Computed values

RPA@PBEsol//r²SCAN+rVV10 gives AlMe3 adsorbed on bare bixbyite Y2O3(111) (coverage 0.52 per nm², intact) (remark: not checked against measurements; counts from the monomer, though the vapour can be largely dimers) an adsorption energy, defined as E(adsorbate/surface) − E(surface) − E(free adsorbate) of -2.66 eV.